Simulation summary

We ran rev-vdW-DF2 on a two-dimensional structure of Zr2HfS3Se3 [Cm] (2L) (remark: doubtful) and found that its electron effective mass is 0.43 mₑ. We ran PBEsol+DMFT on Ti2V6C4AsP3 [Cm] and found that its largest paramagnetic-state d-shell local moment at long times is 0.128 μ_B, its largest equal-time local magnetic moment of any d shell is 1.780 μ_B and its quasiparticle mass enhancement factor m*/mb is 1.176. When a (001)-oriented FeLaSi2 surface [Cmcm] (t_film = 4.0 Å) is calculated with HSE12s, the calculated band-gap energy is 0.00 eV. We ran AM05 on a neutral Sn-on-Sc antisite in Sc6Sn2O [P-3m1] (27-atom cell) and found that its density of states N(E) averaged over approximately EF ± 0.4 eV is 1.021 states/eV per atom. When the (10-10) surface of Sc2HfB6 [P6/mmm] (4.7 Å film) is calculated with hybrid DFT (HSE06), the calculated band-gap energy is 0.00 eV. We ran OFR2 on Nb substituting for Zr in ZrIn2Ga [P4/mmm] (1 in 8) and found that its density of states N(E) averaged over approximately EF ± 0.4 eV is 0.431 states/eV per atom. We ran hybrid DFT (HSE06) on chalcopyrite AgInS2 [I-42d] and found that its calculated maximum bandgap in the neighbourhood of the Fermi energy is 1.503 eV and its calculated E_LUMO − E_HOMO is 1.503 eV. In experiments on it, the band gap is 1.9 eV (chalcopyrite). When Ga_Al (site 3 of 3) in Al5Sc4Ba [P4/mmm] (1-in-20 replacement) is calculated with DFT (r2SCAN), the substitution energy is -0.26 eV. We ran DFT-PBEsol on YSc2S3 [P-3m1] (remark: without LO-TO splitting) and found that its ω_max(Γ) is 320 cm^-1. When SnGaNiSiO6 [R3] is calculated with optB86b-vdW+SOC, the total magnetic moment per atom is 0.18 μ_B/atom. We ran HSE12s on NbZr3S8 [R-3m] and found that its density of states N(E) averaged over approximately EF ± 0.4 eV is 0.296 states/eV per atom. We ran SCAN on a (010)-oriented LaAcS4 surface [Cm] (t_film = 12.9 Å) and found that its calculated band-gap energy is 2.09 eV. When a (110)-oriented PbCa surface [P4/mmm] (t_film = 5.0 Å) is calculated with DFT (r2SCAN), the work function is 2.62 eV. We ran DFT-PBEsol on RhSrAs [P6_3/mmc] and found that its B0 is 81 GPa. When Fe2Zr3Si4 [C2/m] is calculated with DFT (LDA), the density of states N(E) averaged over approximately EF ± 0.4 eV is 0.585 states/eV per atom. We ran MS0 on Sb_Se (site 2 of 5) in ordered Ga0.5Al0.5Te0.375Se0.625 [P3m1] (1-in-20 replacement) (remark: doubtful: it includes the strain energy of another functional's geometry) and found that its substitution energy is 2.51 eV. We ran r2SCAN-L on v_In^{0} in InV4Nb [F-43m] (24-atom cell, chemical potentials of the pure elements) and found that its formation energy is 4.22 eV. When Nb2Zr3N5 [C2/m] is calculated with hybrid DFT (HSE06), the density of states N(E) averaged over approximately EF ± 0.2 eV is 0.252 states/eV per atom. When MgBaS2O8 [R-3] is calculated with MACE-MPA-0 (machine-learned potential), the elastic constant C44 is 32.15 GPa, the Hill-averaged Poisson ratio is 0.234, the polycrystalline longitudinal sound velocity is 5.067 km s⁻¹, the polycrystalline shear wave velocity is 2.987 km s⁻¹ and the θD^el is 416.5 K. When RhHf3S6 [R-3] is calculated with MACE-MPA-0 (machine-learned potential), the elastic constant C44 is 39.54 GPa, the Hill-averaged Poisson ratio is 0.273, the polycrystalline longitudinal sound velocity is 4.436 km s⁻¹, the polycrystalline shear wave velocity is 2.481 km s⁻¹ and the θD^el is 305.4 K. We ran DFT (r2SCAN) on a (010)-oriented Cd2MgSSe2 surface [Cmc2_1] (t_film = 7.3 Å) and found that its EA is 3.88 eV. When Ta substituting for Ca in Ca2Pd3Ga [R-3m] (25% Ta) is calculated with hybrid DFT (HSE06), the density of states N(E) averaged over approximately EF ± 0.4 eV is 0.477 states/eV per atom. When V_In^{0} (site 2 of 3) in In6Ag6Ca [C2/m] (simulation box of 26 atoms) is calculated with DFT (r2SCAN), the average displacement of first-nearest-neighbor atoms away from the defect site is -0.054 Å and the maximum host-atom displacement is 0.223 Å. We ran DFT (r2SCAN) on Ti_Nb in W3Nb [P4_2/mmc] (1-in-8 replacement) and found that its substitution energy is -0.10 eV. When the (001) surface of PbPo [Fm-3m] (16.4 Å film) is calculated with TASK, the calculated band-gap energy is 1.22 eV. When a neutral Cu-on-Se antisite in KCuSe [P63/mmc] (24-atom cell, from the pure elements) is calculated with AM05 (remark: doubtful: it includes the strain energy of another functional's geometry), the formation energy is 4.24 eV. We ran DFT (r2SCAN) on Fe6InGe [P4/mmm] and found that its unit cell dimension a is 3.768 Å, its c-axis lattice parameter is 7.337 Å, its ρ is 8.327 g/cm³, its nearest-neighbor distance averaged over all atoms is 2.588 Å and its average distance from In to its 12 nearest neighbors is 2.687 Å. We ran r2SCAN+rVV10 on P substituting for S (site 4 of 4) in a sheet of Hf3TiS4Se4 (1 in 12) (remark: doubtful) and found that its work function is 6.27 eV. We ran DFT-PBEsol on a (100)-oriented PdMnP surface [P4/nmm] (t_film = 5.4 Å) and found that its total magnetic moment per atom is 0.75 μ_B/atom. We ran r2SCAN+rVV10 on a sheet of BiAsSe3 [R3m] (1 layer) and found that its IP is 5.95 eV. We ran r2SCAN-L on Fe_Al^{0} in AlFeO4 [I4_1md] (simulation box of 36 atoms) (remark: not the ground state) and found that its cell spin magnetic moment is 19 μ_B and its largest single-site spin moment (m_max) is 2.022 μ_B. We ran HISS on Al3GdLa2F18 [Immm] and found that its total magnetic moment per atom is 0.29 μ_B/atom.